Calculated properties

According to r²SCAN, hexagonal Al3Ge2Hf3Pt [P-62m, #189] has an average volume per atom of 17 Å^3/atom.
According to r2SCAN+U, monoclinic BaCrF7 [P2_1/c, #14] has an average volume per atom of 14 Å^3/atom.
According to r²SCAN, Au2AgSb [Pmc21] has an average volume per atom of 20 Å^3/atom.
At the r²SCAN level, tetragonal InPdTi4 [P4/mmm, #123] shows an average volume per atom of 17 Å^3/atom.
According to r²SCAN, rhombohedral Au2La2Pd15 [R-3m, #166] has an average volume per atom of 17 Å^3/atom.
According to r²SCAN, tetragonal MnRhTa2 [P4/mmm, #123] has an average volume per atom of 16 Å^3/atom.
At the r²SCAN level, tetragonal CaNi9Si2 [I4_1/amd, #141] shows an average volume per atom of 12 Å^3/atom.
At the r²SCAN level, hexagonal CuNi5Si3 [P6_3/mcm, #193] shows an average volume per atom of 11 Å^3/atom.